Computed values

Q: What does DFT-HSE06 give for B on Ga's site next to interstitial N in wurtzite GaN in P63mc (charge +1, spin 1, about Cs symmetry, nucleus: Ga with 4 N at 1.90 to 1.96 Å, 2.74 Å from the atom with the most spin, mean of 2 alike) (remark: the isotropic part lacks core polarization)?
A: The A_iso(⁶⁹Ga) is 55.7 MHz and the ⁶⁹Ga anisotropic hyperfine parameter b (A∥ = a + 2b) is 10.8 MHz.